Computed values

## solution-phase reaction HBr + Al(OH)2(SbH2)(H2O) → AlBr(OH)2(H2O) + SbH3 (solvent: water), undissociated solutes at 1 mol L⁻¹ in pure water, no explicit solvent molecules
ωB97M-V/SMD//B3LYP-D4 results
remark: checked against only a few measurements
ΔG_rxn at 25 °C: -123.7 kJ/mol
electronic reaction energy: -123.0 kJ/mol

## the aqueous reaction SiF2(NH2)(N(SiH3)2) + H2O → SiF2(OH)(NH2) + SiH3(NHSiH3), undissociated molecules at 1 mol/L in pure water, no explicit solvent
r2SCAN-D4/SMD//B3LYP-D4 results
remark: checked against only a few measurements
ΔG_rxn at 25 °C: -44.2 kJ/mol

## the aqueous reaction H2O2 + GeH(SiH3)3 → H2O + Ge(OH)(SiH3)3, undissociated molecules at 1 mol/L in pure water, no explicit solvent
PBE0-D3(BJ)/SMD//B3LYP-D4 results
remark: checked against only a few measurements
ΔG_rxn at 25 °C: -335.9 kJ/mol

## reaction HCl + Sc(OH)2(OScF(OH)(H2O))(H2O) → ScFCl(OH)(H2O) + Sc(OH)3(H2O) in water, undissociated solutes at 1 mol L⁻¹ in pure water, no explicit solvent molecules
ωB97M-V/C-PCM//B3LYP-D4 results
remark: checked against only a few measurements
ΔG_rxn at 25 °C: -18.3 kJ/mol

## aqueous reaction CH3COOH + Si(OH)3(OSiF(OH)2) → SiF(OH)2(OC(O)(CH3)) + Si(OH)4, undissociated solutes at 1 mol L⁻¹ in pure water, no explicit solvent molecules
LC-ωPBE-D3(BJ)/SMD//B3LYP-D4 results
remark: checked against only a few measurements
ΔG_rxn at 25 °C: 32.5 kJ/mol

## solution-phase reaction HF + Si(OSiH3)4 → SiF(OSiH3)3 + SiH3(OH) (solvent: water), undissociated solutes at 1 mol L⁻¹ in pure water, no explicit solvent molecules
r2SCAN-D4/SMD//B3LYP-D4 results
remark: checked against only a few measurements; the continuum hydrates HF too weakly
ΔG_rxn at 25 °C: -27.3 kJ/mol

## aqueous reaction HOOCCOOH + Ta(O)(OH)2(OTa(O)(OH)2) → Ta(O)(OH)2(OC(O)(C(O)(OH))) + Ta(O)(OH)3, undissociated solutes at 1 mol L⁻¹ in pure water, no explicit solvent molecules
ωB97M-V/C-PCM//B3LYP-D4 results
remark: checked against only a few measurements
ΔG_rxn at 25 °C: 26.3 kJ/mol

## solution-phase reaction Cl2 + Ga(OH)2(PH2)(H2O) → PH2Cl + GaCl(OH)2(H2O) (solvent: water), undissociated solutes at 1 mol L⁻¹ in pure water, no explicit solvent molecules
ωB97M-V/C-PCM//B3LYP-D4 results
remark: checked against only a few measurements
ΔG_rxn at 25 °C: -268.5 kJ/mol

## conversion of H2O2 + Ti(OH)3(OTiF(OH)2) to TiF(OH)2(OOH) + Ti(OH)4 in water, undissociated solutes at 1 mol L⁻¹ in pure water, no explicit solvent molecules
DLPNO-CCSD(T)/CBS//B3LYP-D4 plus ωB97M-V/SMD solvation results
remark: checked against only a few measurements
ΔG_rxn at 25 °C: 10.7 kJ/mol

## solution-phase reaction HCl + SiH2(SiH3)2 → SiH2Cl(SiH3) + SiH4 (solvent: water), undissociated solutes at 1 mol L⁻¹ in pure water, no explicit solvent molecules
ωB97M-V/C-PCM//B3LYP-D4 results
remark: checked against only a few measurements
ΔG_rxn at 25 °C: -81.5 kJ/mol

## solution-phase reaction CH3C(O)OOH + SiF2(SiH3)2 → CH3COOH + SiF2(SiH3)(OSiH3) (solvent: water), undissociated solutes at 1 mol L⁻¹ in pure water, no explicit solvent molecules
PBE0-D3(BJ)/SMD//B3LYP-D4 results
remark: checked against only a few measurements
ΔG_rxn at 25 °C: -524.6 kJ/mol

## solution-phase reaction HCl + Si(OH)2(GeH3)2 → SiCl(OH)2(GeH3) + GeH4 (solvent: water), undissociated solutes at 1 mol L⁻¹ in pure water, no explicit solvent molecules
PBE0-D3(BJ)/SMD//B3LYP-D4 results
remark: checked against only a few measurements
ΔG_rxn at 25 °C: -94.7 kJ/mol

## the aqueous reaction H2SO4 + SiF(OH)2(OSiH3) → SiF(OH)2(OS(O)2(OH)) + SiH3(OH), undissociated molecules at 1 mol/L in pure water, no explicit solvent
DLPNO-CCSD(T)/CBS//B3LYP-D4 plus ωB97M-V/SMD solvation results
remark: checked against only a few measurements
ΔG_rxn at 25 °C: 30.2 kJ/mol

## aqueous reaction HOOCCOOH + Ga(OH)2(OGa(OH)2(H2O))(H2O) → Ga(OH)2(OC(O)(C(O)(OH)))(H2O) + Ga(OH)3(H2O), undissociated solutes at 1 mol L⁻¹ in pure water, no explicit solvent molecules
DLPNO-CCSD(T)/CBS//B3LYP-D4 plus ωB97M-V/SMD solvation results
remark: checked against only a few measurements
ΔG_rxn at 25 °C: 12.5 kJ/mol

## solution-phase reaction H2O2 + SiH(SiH3)(OSiH3)2 → H2O + Si(OH)(SiH3)(OSiH3)2 (solvent: water), undissociated solutes at 1 mol L⁻¹ in pure water, no explicit solvent molecules
ωB97M-V/SMD//B3LYP-D4 results
remark: checked against only a few measurements
ΔG_rxn at 25 °C: -449.2 kJ/mol
electronic reaction energy: -468.3 kJ/mol

## conversion of H2O2 + Sn(OH)3(OGa(OH)2(H2O)) to Sn(OH)3(OOH) + Ga(OH)3(H2O) in water, undissociated solutes at 1 mol L⁻¹ in pure water, no explicit solvent molecules
r2SCAN-D4/SMD//B3LYP-D4 results
remark: checked against only a few measurements
ΔG_rxn at 25 °C: 17.4 kJ/mol